Calculated properties

InGaZnO4 [P2/m], Al on Zn's site next to Ga on Zn's site, an ordered alloy by r2SCAN => E_rel (lowest found at r = 4.61 Å, q = +2, zero at the nearest pair) -0.07 eV, E_rel (lowest found at r = 4.68 Å, q = +2, zero at the nearest pair) 0.01 eV
HfO2 [Pca21], F on O's site next to Sc on Hf's site by r2SCAN => E_rel (lowest found at r = 3.26 Å, q = 0, zero at the nearest pair) 0.34 eV, E_rel (lowest found at r = 3.52 Å, q = 0, zero at the nearest pair) 0.32 eV, E_rel (lowest found at r = 4.02 Å, q = 0, zero at the nearest pair) 0.34 eV, E_rel (lowest found at r = 4.34 Å, q = 0, zero at the nearest pair) 0.32 eV, E_rel (lowest found at r = 4.46 Å, q = 0, zero at the nearest pair) 0.32 eV, E_rel (lowest found at r = 4.75 Å, q = 0, zero at the nearest pair) 0.35 eV
monoclinic zirconia, complex formed by a calcium-on-zirconium substitution and a vacancy on the oxygen sublattice by r2SCAN => E_rel (lowest found at r = 3.61 Å, q = 0, zero at the nearest pair) 0.68 eV, E_rel (lowest found at r = 3.75 Å, q = 0, zero at the nearest pair) 0.91 eV, E_rel (lowest found at r = 3.96 Å, q = 0, zero at the nearest pair) 0.77 eV, E_rel (lowest found at r = 4.31 Å, q = 0, zero at the nearest pair) 0.87 eV, E_rel (lowest found at r = 4.57 Å, q = 0, zero at the nearest pair) 0.83 eV, E_rel (lowest found at r = 4.81 Å, q = 0, zero at the nearest pair) 0.77 eV
sapphire (alumina), complex formed by a hafnium-on-aluminum substitution and a magnesium-on-aluminum substitution by r2SCAN => E_rel (lowest found at r = 3.85 Å, q = 0, zero at the nearest pair) 0.18 eV
GaSb (gallium antimonide), complex formed by gallium on the antimony site and a silicon-on-antimony substitution by r2SCAN => E_rel (lowest found at r = 6.13 Å, q = -3, zero at the nearest pair) -0.13 eV
GaAs (gallium arsenide), complex formed by arsenic on the gallium site and a copper-on-gallium substitution by r2SCAN => E_rel (lowest found at r = 5.67 Å, q = 0, zero at the nearest pair) 0.41 eV
3C-silicon carbide [F4̄3m, cubic], complex formed by a boron-on-silicon substitution and carbon on the silicon site by r2SCAN => E_rel (lowest found at r = 4.36 Å, q = -1, zero at the nearest pair) -0.04 eV
2H-tungsten diselenide, complex formed by a rhenium-on-tungsten substitution and a vacancy on the selenium sublattice by r2SCAN => E_rel (lowest found at r = 4.14 Å, q = +1, zero at the nearest pair) 0.05 eV, E_rel (lowest found at r = 4.81 Å, q = +1, zero at the nearest pair) 0.01 eV, E_rel (lowest found at r = 5.28 Å, q = +1, zero at the nearest pair) -0.01 eV
monoclinic gallium oxide, complex formed by a nitrogen-on-oxygen substitution and a sulfur-on-oxygen substitution by r2SCAN => E_rel (lowest found at r = 4.01 Å, q = -1, zero at the nearest pair) -0.07 eV, E_rel (lowest found at r = 4.41 Å, q = -1, zero at the nearest pair) 0.04 eV
rutile GeO2 [P42/mnm], Ga on Ge's site next to a vacancy of O by r2SCAN => E_rel (lowest found at r = 3.35 Å, q = +1, zero at the nearest pair) 0.51 eV, E_rel (lowest found at r = 3.45 Å, q = +1, zero at the nearest pair) 0.36 eV, E_rel (lowest found at r = 3.93 Å, q = +1, zero at the nearest pair) 0.53 eV, E_rel (lowest found at r = 4.33 Å, q = +1, zero at the nearest pair) 0.28 eV, E_rel (lowest found at r = 4.41 Å, q = +1, zero at the nearest pair) 0.48 eV
zinc-blende SiGe [F-43m], B on Ge's site next to Sn on Ge's site, an ordered alloy by r2SCAN (remark: B_Ge–Sn_Ge(-1) can rearrange into a lower defect) => E_rel (lowest found at r = 5.55 Å, q = -1, zero at the nearest pair) 0.04 eV
wurtzite beryllium oxide [P6₃mc, hexagonal], complex formed by a boron-on-beryllium substitution and a boron-on-beryllium substitution by r2SCAN => E_rel (lowest found at r = 3.8 Å, q = +2, zero at the nearest pair) -0.28 eV
zinc-blende InP [F-43m], O on P's site next to Si on In's site by r2SCAN => E_rel (lowest found at r = 4.9 Å, q = +2, zero at the nearest pair) 0.19 eV
Ge (germanium), complex formed by an antimony substitutional and a silicon substitutional by r2SCAN => E_rel (lowest found at r = 4.01 Å, q = +1, zero at the nearest pair) -0.02 eV, E_rel (lowest found at r = 4.71 Å, q = +1, zero at the nearest pair) -0.02 eV, E_rel (lowest found at r = 5.68 Å, q = +1, zero at the nearest pair) -0.02 eV
C-type scandium oxide, complex formed by an aluminum-on-scandium substitution and a vacancy on the oxygen sublattice by r2SCAN => E_rel (lowest found at r = 3.68 Å, q = +2, zero at the nearest pair) 0.90 eV, E_rel (lowest found at r = 3.9 Å, q = +2, zero at the nearest pair) 0.79 eV, E_rel (lowest found at r = 4.16 Å, q = +2, zero at the nearest pair) 0.80 eV, E_rel (lowest found at r = 4.17 Å, q = +2, zero at the nearest pair) 0.80 eV, E_rel (lowest found at r = 4.18 Å, q = +2, zero at the nearest pair) 0.88 eV, E_rel (lowest found at r = 4.2 Å, q = +2, zero at the nearest pair) 0.83 eV
Si (silicon), complex formed by a gallium substitutional and a tin substitutional by r2SCAN => E_rel (lowest found at r = 3.85 Å, q = -1, zero at the nearest pair) -0.01 eV, E_rel (lowest found at r = 4.52 Å, q = -1, zero at the nearest pair) -0.05 eV, E_rel (lowest found at r = 5.45 Å, q = -1, zero at the nearest pair) -0.04 eV